| formula | space group | system | functional | remark | result |
|---|---|---|---|---|---|
| Ti<sub>6</sub>Sc<sub>30</sub>N<sub>36</sub>F | P1, #1 | nonmagnetic calculation | r2SCAN meta-GGA | - | mean atomic volume 11.0 Å³ per atom |
| silver tungsten sulfide (Ag<sub>2</sub>WS<sub>4</sub>) | I-42m, #121 | - | r2SCAN+rVV10 | - | mean atomic volume 23.9 Å³ per atom |
| V<sub>2</sub>BiGdO<sub>8</sub> | I-4m2, #119 | - | r2SCAN+U | the magnetic order is undecided | largest atomic magnetic moment 6.89 Bohr magnetons; saturation magnetisation μ_0M_s 0.48 T; lowest energy among non-FM spin configurations, referenced to FM 0.0 meV per magnetic atom |
| OsTcTi<sub>2</sub> | Fm-3m, #225 | - | r2SCAN meta-GGA | - | D<sub>calc</sub> 10.86 g/cc; formation energy ΔE<sub>cp</sub> relative to the most competing phases -14 meV per atom; cohesive energy per atom 6.64 eV atom⁻¹; electronic density of states at the Fermi level N(E<sub>F</sub>) 0.77 per eV per atom |
| MoGaF<sub>6</sub> | R-3, #148 | - | r2SCAN+U | - | bulk elastic modulus 34 GPa |
| Ba<sub>2</sub>GeS<sub>4</sub> | P2<sub>1</sub>/m, #11 | - | r2SCAN meta-GGA | - | computed bandgap energy 2.89 eV |
| ErRbS<sub>2</sub> | R-3m, #166 | - | r2SCAN+rVV10 | 4f moments left out | total magnetic moment per atom 0.00 μB per atom |
| Hg7Cd24PtTe32 | P2 | - | r2SCAN+rVV10 | - | E<sub>f</sub> -0.40 eV atom⁻¹ |
| Pd8In2S | P4/mmm | neutral S vacancy, S-rich | r2SCAN meta-GGA | - | E<sub>form</sub> 1.96 eV |
| MgCu<sub>2</sub>SiS<sub>4</sub> | Pmn2<sub>1</sub>, #31 | - | an optimally tuned hybrid (PBE-based) | - | tuned fraction of short-range exact exchange 25.6 %; spatial spread of the Wannier orbital on which the hybrid functional is tuned 3.56 Å² |
| gamma-Nb<sub>4</sub>N<sub>3</sub> | - | boron interstitial (B<sub>i</sub>) | r2SCAN meta-GGA | sensitive to the k-mesh | binding energy of an extra boron atom to the host lattice 0.70 eV |
| ScBiO<sub>4</sub> | I4<sub>1</sub>md, #109 | - | HSE06 hybrid DFT | - | computed minimum direct band gap 1.52 eV; computed energy gap including spin-orbit interaction 1.56 eV; D<sub>calc</sub> 6.87 g/cc; formation energy ΔE<sub>cp</sub> relative to the most competing phases 68 meV per atom |
| Ba3V2O8 | R-3m | (0001) surface | r2SCAN meta-GGA | - | surface formation energy 0.56 J/m² |
| NiSi<sub>35</sub>C<sub>36</sub> | P3m1, #156 | - | r2SCAN meta-GGA | the magnetic order is undecided | largest atomic magnetic moment 1.07 Bohr magnetons; saturation magnetisation μ_0M_s 0.03 T; Fermi-level spin polarization magnitude 100 %; lowest energy among non-FM spin configurations, referenced to FM 0.0 meV per magnetic atom |
| X1-Sm<sub>2</sub>SiO<sub>5</sub> | - | - | r2SCAN (on a learned potential's structures, which DFT didn't relax again where its forces were small, with any size correction from that potential's own relaxations) | - | migration energy E<sub>m</sub> of Cu_i along the easiest route 0.886 eV |
| LaTlP<sub>2</sub>S<sub>6</sub> | P2<sub>1</sub>/c, #14 | - | HSEsol | - | mean atomic volume 23.9 Å³ per atom |